formula & case & functional & remark & impurity–vacancy binding energy with a neighboring V_Zr (positive values mean attraction) [eV] & migration energy for exchange with a neighbouring Zr vacancy [eV] \\
\hline
Mg atom occupying an Zr site in amorphous Ru50Zr50 & averaged over sites & PBEsol on r2SCAN geometries & not checked against measurements; a learned potential made the glass; only 1 site gave a value; sites were chosen for an easy hop of the host's atom & 0.02 & 0.23 \\
Ag atom occupying an Zr site in amorphous Ni50Zr50 & averaged over sites & PBEsol on r2SCAN geometries & not checked against measurements; a learned potential made the glass; only 1 site gave a value; sites were chosen for an easy hop of the host's atom & -0.18 & 0.36 \\